* Ni24OsSi7 (space group Pm-3m): r2SCAN density 8.83 g/cm³, energy above competing phases 44 meV/atom, cohesive energy 5.10 eV/atom, states at Fermi level 0.52 per eV per atom
* AgScZr2Te6 (space group P-31m): r2SCAN density 6.03 g/cm³, energy above competing phases 11 meV/atom, cohesive energy 4.19 eV/atom, states at Fermi level 0.04 per eV per atom
* Hg4Cd30Te (space group P1): r2SCAN+rVV10 density 9.07 g/cm³, energy above competing phases 25 meV/atom, cohesive energy 1.30 eV/atom, states at Fermi level 0.22 per eV per atom
* RbTaW4S10 (space group Amm2): r2SCAN+rVV10 density 5.78 g/cm³, energy above competing phases -18 meV/atom, cohesive energy 5.66 eV/atom
* Y2NH3 (space group Pn-3m): r2SCAN density 4.36 g/cm³, energy above competing phases 157 meV/atom, cohesive energy 4.31 eV/atom
* ThPt3 (space group Pm-3m): r2SCAN density 18.09 g/cm³, energy above competing phases 32 meV/atom, cohesive energy 6.85 eV/atom, states at Fermi level 0.34 per eV per atom
* ZrGa2Al (space group I4/mmm): r2SCAN density 6.25 g/cm³, energy above competing phases 92 meV/atom, cohesive energy 4.21 eV/atom, states at Fermi level 0.28 per eV per atom
* Zn7CrTa16O48 (space group Cmmm): r2SCANh density 8.44 g/cm³, energy above competing phases 13 meV/atom
* RbBaTa2Nb3O9 (space group P4mm): r2SCAN density 7.89 g/cm³, energy above competing phases 2 meV/atom, cohesive energy 6.70 eV/atom, states at Fermi level 0.18 per eV per atom
* Ce2O(PO4)2 (space group Cmce): r2SCAN+U density 3.98 g/cm³, energy above competing phases -14 meV/atom
* Zn5B12N2 (space group R-3m): r2SCAN density 4.36 g/cm³, energy above competing phases 247 meV/atom, cohesive energy 4.85 eV/atom, states at Fermi level 0.11 per eV per atom
* W7Sb4S14 (space group P-3): r2SCAN+rVV10 density 6.76 g/cm³, energy above competing phases 26 meV/atom, cohesive energy 5.25 eV/atom
* MgGaBr3 (space group Pnma): r2SCAN density 3.85 g/cm³, energy above competing phases 57 meV/atom, cohesive energy 2.94 eV/atom
* Sc2SbSe (space group Fd-3m): r2SCAN density 5.29 g/cm³, energy above competing phases 37 meV/atom, cohesive energy 4.74 eV/atom, states at Fermi level 0.42 per eV per atom
* PtTi8As4Te8 (space group R-3m): r2SCAN density 6.76 g/cm³, energy above competing phases 59 meV/atom, cohesive energy 4.32 eV/atom, states at Fermi level 0.46 per eV per atom
* LiBiTeO6 (space group P42nm): r2SCAN+rVV10 density 7.02 g/cm³, energy above competing phases 73 meV/atom, cohesive energy 3.92 eV/atom